First-principles data

[PBE] chalcopyrite MgSnAs2, substitutional aluminum on the tin site, site fraction 1/8: substitution energy E_sub = 0.0 eV
[PBEsol] SnGe2Te3(0 1 0) surface in Cm, no. 8, film thickness 8.5 Å: IP = 4.5 eV